{"compound": "MnNi2F6", "space_group": "P-31m, No. 162", "method": "r2SCAN+U", "mean Bader charge on nickel atoms [e]": 1.49, "mean Bader charge on manganese atoms [e]": 1.69, "mean Bader charge on fluorine atoms [e]": -0.78}
{"compound": "MoLaBa2O6", "space_group": "P2_1/c, No. 14", "method": "r2SCAN+U", "site-projected magnetic moment of Mo [μ_B]": 0.53}
{"compound": "CeSr2N2Cl2", "space_group": "I4/mmm, No. 139", "method": "r²SCAN", "NN Ce–N separation [Å]": 2.25, "NN Sr–N separation [Å]": 2.81, "NN Ce–Cl separation [Å]": 2.88}
{"compound": "Ca2ZnIn3", "space_group": "Cm", "method": "r²SCAN", "unscreened Drude plasma energy [eV]": 3.74, "lowest of the three principal unscreened plasma energies [eV]": 3.56, "lowest plasmon energy [eV]": 11.55, "solar energy absorption of an opaque layer [%]": 42, "daylight transmission at 10 nm thickness [%]": 17, "spectral extent of optical hyperbolicity [eV]": 0.00}